CuRh2 (space group P-3m1, No. 164) / r²SCAN / EFG tensor eigenvalue Vzz for Rh: -1.73 ×10²¹ V/m² / quadrupole asymmetry parameter for rhodium: 0.00 / EFG tensor eigenvalue Vzz for Cu: -1.45 ×10²¹ V/m² / quadrupole asymmetry parameter for copper: 0.00 / absolute value of eQV_zz/h at the copper nucleus: 7.69 MHz / highest NQR transition frequency for Cu: 3.85 MHz